| Compound | Space group | Case | Method | Remark | Calculated Eg [eV] | measured |
|---|---|---|---|---|---|---|
| O8 Sn1 Ti3 | C2/m | - | HSEsol | - | 3.23 | - |
| Mo4 S3 Se5 | Pm | - | PBE+D3(BJ) | - | 0.74 | - |
| h-BN | P63/mmc | -3% uniaxial strain along [11-20], other dimensions held | GW (G0W0@PBEsol) | - | 5.25 | unstrained BN (h-BN, P63/mmc): band gap = 6.1 eV |
| Si2 Ti1 Zr1 | Pmn21 | at 2.5 GPa | DFT-PBE | - | 0.00 | - |
| zinc-blende SnC | - | at 4 GPa | GW (G0W0@PBE) | - | 1.24 | - |
| NaCrN2 | I-42d | -1.6% biaxial strain in the (001) plane | AM05 | - | 0.00 | - |
| Co1 Sb6 Te2 | P-62m | - | DFT-PBEsol | - | 0.00 | - |
| Hf1 O6 Si1 Zn2 | R3 | - | DFT-r2SCAN | - | 4.23 | - |
| rock-salt NaI | - | - | HSEsol | - | 4.64 | band gap = 5.9 eV |
| B2 Ir3 Pt3 Zr2 | P4mm | - | DFT-r2SCAN | - | 0.00 | - |
| Ga1 O6 Sc3 | R3 | - | PBE0 | - | 7.09 | - |
| CaPb2 | P63/mmc | on the lattice of CaIn2 | optB88-vdW | - | 0.00 | - |
| SrLaCuO4 | Fmm2 | - | DFT-r2SCAN | - | 0.00 | - |
| Ga4Te2SeS | P3m1 | - | HSE06@PBE | - | 0.87 | - |
| Ge2SbSe2I3 | Cmcm | on the lattice of Ge2SbS2I3 | DFT (LDA) | - | 0.60 | - |
| CuSnO2 | Imma | - | DFT-PBEsol | - | 0.00 | - |
| NiAs-type PtSn | - | -1% uniaxial strain along [0001] | DFT-PBEsol | - | 0.00 | unstrained PtSn (B8_1, P63/mmc): band gap = 0 eV (a metal, no gap) |
| ZnHfP2 | R3m | at 2 GPa | HSE06@PBE | - | 1.23 | - |
| thenardite (Na2SO4) | Fddd | - | DFT-HSE06 | - | 7.05 | - |
| Si4Ge3Sn | Cm | +2.4% uniaxial strain along [010] | GFN1-xTB (tight binding) | - | 0.00 | - |
| Al2S3 | R-3c | - | DFT-HSE06 | - | 3.37 | Al2S3 (P61): band gap = 4.1 eV |
| Ge3Si | P3m1 | - | rSCAN | - | 0.31 | - |
| Mg1 O3 Sn2 | P21/m | - | r2SCAN+rVV10 | - | 1.63 | - |
| ScAlB2N4 | P1 | P1 order with 67% unlike pairs | HSEsol | doubtful: the cells may differ in a second way, such as a distortion that only some of them made, so their differences needn't come from the stated change | 3.23 | - |